(1 1 0)-oriented RhHf<sub>7</sub>O<sub>16</sub> surface [P1, no. 1] by r²SCAN (remark: may be polar) -> surface energy 1.50 J/m²
η2-CuAl [C2/m], (51-1) surface by r2SCAN+rVV10 -> surface energy 1.64 J/m²
(0 0 1)-oriented Mg<sub>8</sub>NbPd<sub>40</sub>Sb<sub>7</sub> surface [I4/mmm, no. 139] by r²SCAN -> surface energy 1.47 J/m²
V5C2 [C2/m], (152) surface by r²SCAN -> surface energy 3.07 J/m²